DFT results

Nb5Se4 (I4/m, tetragonal) by DFT-LDA => N(E) within ~0.2 eV of EF 0.574 states/eV per atom